Simulation summary

Within r2SCAN+rVV10, O on N's site beside O on N's site in free-standing monolayer h-BN (remark: depends on the cell's size; not checked against measurements) is found to have a complex binding energy for neutral defects (positive means attraction) of 1.95 eV.

Within RPBE, silicon-on-molybdenum-site plus molybdenum monovacancy pair in tetragonal MoSi₂ (moly disilicide) (I4/mmm, No. 139) (remark: not checked against measurements; may not be converged with the cell's size) is found to have a complex binding energy for Mo vacancy and Si on Mo's site (positive means attraction) of 0.35 eV.